DFT results

HSE06 on r2SCAN+rVV10 geometries run on Ce-doped wurtzite ZnO with Ce on 2.08% of cation sites and charge-compensating vacancies on 2.08% of cation sites, stress-free, one quasi-random Zn46CeO48 cell, lowest unconstrained path found for polarization reversal in 48 formula units (remark: not checked against measurements) finished: ferroelectric switching barrier = 47.4 meV per formula unit
PBEsol run on arsenic-substituted GaN in the wurtzite structure at an anion-site concentration of 2.08%, stress-free, Ga48N47As cell, lowest unconstrained path found for polarization reversal in 48 formula units (remark: not checked against measurements) finished: ferroelectric switching barrier = 108.8 meV per formula unit